First-principles data

Formula  Symmetry  Functional  Mean Bader basin volume (Ba) [Å³]  Mean Bader basin volume (Hg) [Å³]  Mean Bader basin volume (Pu) [Å³]  Mean Bader basin volume (S) [Å³]
Ba2HgPuS5  Cc  r2SCAN+rVV10  26.1  23.8  19.1  28.7